DFT results

Compound  Space group  Method  Shear modulus (Hill average) [GPa]  Young's modulus (Hill average) [GPa]  Median energy of the optical transitions [eV]  Poisson's ratio (Hill average)  Longitudinal speed of sound in a polycrystal [km/s]
ZrK3NaSe2S2  Cmm2, no. 35  PBEsol  3.08  8.17  5.597  0.327  2.699